Computed values

formula	symmetry	theory	remark	result
GaCo5Mn4	P4/mmm, tetragonal	r2SCAN+rVV10	-	maximum local moment m_max 3.12 μ_B; saturation magnetisation μ_0M_s 0.00 T; abs((N_↑ − N_↓)/(N_↑ + N_↓)) at EF 0.00 %; energy change from FM to the most stable non-FM ordering -5 meV per magnetic atom
MgAg7K24F48	P-1, triclinic	r2SCAN	the magnetic order is undecided	maximum local moment m_max 0.93 μ_B; saturation magnetisation μ_0M_s 0.12 T; abs((N_↑ − N_↓)/(N_↑ + N_↓)) at EF 100 %; energy change from FM to the most stable non-FM ordering 0.0 meV per magnetic atom
AlGa14NiO24	P1, triclinic	r2SCAN	the magnetic order is undecided	maximum local moment m_max 1.98 μ_B; saturation magnetisation μ_0M_s 0.08 T; energy change from FM to the most stable non-FM ordering 0.0 meV per magnetic atom
V8OsIn7O32	C2/m, monoclinic	r2SCAN	the magnetic order is undecided	maximum local moment m_max 0.51 μ_B; saturation magnetisation μ_0M_s 0.02 T; energy change from FM to the most stable non-FM ordering 0.0 meV per magnetic atom